Simulation summary

α-cristobalite SiO2(101) with 4.9 Q³ silanols/nm², C atom (in C5H5O3Ru; bonded to H, 2 C and Ru; one of 3 alike) of the adsorbed product of the step O-Ru(C5H5)* + O3 → O-Ru(C5H5O3)* (earlier: RuCp2 binds at O-H and loses Cp as CpH), surface coverage 0.61 nm⁻² by r2SCAN on r2SCAN+rVV10 geometries (remark: the product may have lower forms) -> Q_Bader of C (ground state) -0.14 e, C Bader charge (core-hole state, incl. hole charge) -1.14 e, ΔN_Bader of the adsorbate (core-hole state minus ground state, overestimates charge transfer) 0.21, spread of the C 1s initial-state shifts across like atoms (highest minus lowest) 0.30 eV
4H-carborundum, nearest-neighbor Sc_Si–Be_Si pair, 4H, q = -1, Si site (4 × C at 1.88–1.89 Å) by r²SCAN (remark: HSE06 may give another structure) -> net atomic charge from Bader analysis for one C atom 3.4 Å from the center of the defect -2.68 e, net atomic charge from Bader analysis for one Si atom 3.5 Å from the center of the defect 2.73 e, net atomic charge from Bader analysis for one C atom 3.5 Å from the center of the defect -2.62 e, net atomic charge from Bader analysis for one Si atom 3.9 Å from the center of the defect 2.74 e, net atomic charge from Bader analysis for one Si atom 4.0 Å from the center of the defect 2.73 e
bare monoclinic HfO2(-111), C atom (in C6H4N3; bonded to N and 2 C; one of 2 alike) of reacted benzotriazole (split into C6H4N3 (on Hf) and H (on O)), coverage 0.76 per nm² by r2SCAN on r2SCAN+rVV10 geometries (remark: other products may be lower) -> Q_Bader of C (ground state) 0.55 e, C Bader charge (core-hole state, incl. hole charge) -0.82 e, ΔN_Bader of the adsorbate (core-hole state minus ground state, overestimates charge transfer) 0.15, spread of the C 1s initial-state shifts across like atoms (highest minus lowest) 0.29 eV
clean β-Si3N4(0001) surface, C atom (in C6H17N2Si; bonded to 2 H and Si, and to Si of the surface) of reacted SiMe2(NMe2)2 (split into C6H17N2Si (on N and Si) and H (on N)), surface coverage 0.67 nm⁻² by r2SCAN on r2SCAN+rVV10 geometries (remark: the surface is metastable, as it has a lower form; other products may be lower) -> Q_Bader of C (ground state) -1.29 e, C Bader charge (core-hole state, incl. hole charge) -1.62 e, ΔN_Bader of the adsorbate (core-hole state minus ground state, overestimates charge transfer) 0.29
clean Ir(111) surface, C atom (in C10H9Co2O4; bonded to C, and to 3 Ir of the surface) of reacted dicobalt hexacarbonyl tert-butylacetylene (split into C10H9Co2O4 (on Ir), 2 × CO (on Ir) and H (on Ir)), surface coverage 0.63 nm⁻² by r2SCAN on r2SCAN+rVV10 geometries (remark: other products may be lower) -> Q_Bader of C (ground state) -0.44 e, C Bader charge (core-hole state, incl. hole charge) -1.06 e, ΔN_Bader of the adsorbate (core-hole state minus ground state, overestimates charge transfer) 1.24
bare TiN(100), C atom (bonded to 3 H and Zn; one of 2 alike) of intact adsorbed ZnMe2, coverage 0.86 per nm² by r2SCAN on r2SCAN+rVV10 geometries -> Q_Bader of C (ground state) -0.38 e
clean Ru(0001) surface, C atom (bonded to 4 C; C-C 1.52 to 1.54 Å) of intact adsorbed 2,2,6,6-tetramethyl-3,5-heptanedione (enol), surface coverage 0.63 nm⁻² by r2SCAN on r2SCAN+rVV10 geometries -> Q_Bader of C (ground state) 0.11 e, C Bader charge (core-hole state, incl. hole charge) -0.98 e, ΔN_Bader of the adsorbate (core-hole state minus ground state, overestimates charge transfer) 0.60
bare θ-TaN(0001), ending in Ta, C atom (in C2H5O; bonded to 2 H, O and C) of reacted EtOH (split into C2H5O (on Ta) and H (on Ta)), surface coverage 1.12 nm⁻² by r2SCAN on r2SCAN+rVV10 geometries (remark: the surface is metastable, as it has a lower form; other products may be lower) -> Q_Bader of C (ground state) 0.40 e, C Bader charge (core-hole state, incl. hole charge) -0.66 e, ΔN_Bader of the adsorbate (core-hole state minus ground state, overestimates charge transfer) 0.44